First-principles data

Task: estimate the r²SCAN+rVV10 result for a surface O atom (bonded to 2 Zr, and to Hf of the adsorbate; 0.1 Å above the adsorbate-free surface's top heavy atom) beside intact adsorbed HfCl4 on bare monoclinic ZrO2(-111) (coverage 0.75 per nm²) (remark: partly dissociated, with a bond stretched by over 18%).
Answer: shortest O-Zr bond distance 2.16 Å, longest O–Zr bond 2.24 Å and O–Hf(ads) bond length 1.99 Å